Simulation summary

* Cr₃Ge–CdS(10-10) interface: r2SCAN with HSE06 band edges (remark: this method failed its lab check) n-SBH 0.25 eV, p-SBH 1.91 eV
* Ti(0001) on top of TeO₂(101) (paratellurite type): r2SCAN+rVV10 (remark: the interface didn't stay intact; this method failed its lab check) ideal work of separation (W_sep) 5.74 J/m², adhesion work (no more than twice the surface energy of the metal) 4.81 J/m², contact angle 0 degrees
* SnS2 on TiNBr: r2SCAN+rVV10 interlayer adhesion energy 11.35 meV/Å², vertical distance between the layers 3.419 Å, interface dipole (ID) 0.022 eV
* I4/mmm CaO2(001) on P-4m2 Ga2AsP(100) [zincblende (110)]: r2SCAN+rVV10 with HSE06 band edges valence band offset ΔEv (positive if lower in Ga₂AsP) -1.74 eV, conduction band offset ΔEc (positive if lower in Ga₂AsP) 1.61 eV
* largely disordered Ba₃Lu on an a-ZrO₂ substrate, with 4.5 O/nm² at the interface: r²SCAN (remark: a learned potential made the glass) work function of the separated electrode 2.658 eV
* Au(111) on top of WO₃(001) (monoclinic tungsten trioxide type): r2SCAN+rVV10 with HSE06 band edges n-SBH 0.49 eV
* junction between KTaO₃ and KTa₀.₂₅Nb₀.₇₅O₃ on KTa₀.₂₅Nb₀.₇₅O₃(001): a dielectric-dependent hybrid + spin-orbit coupling (remark: this method failed a lab check: barrier for electrons) conduction band offset ΔEc (positive if lower in KTaO₃) -0.592 eV
* Pt₂B(0001)/Mo(111) interface: r2SCAN+rVV10 separation work 4.09 J/m², closest atomic contact across the interface 2.56 Å, work function of Pt₂B minus that of Mo 1.45 eV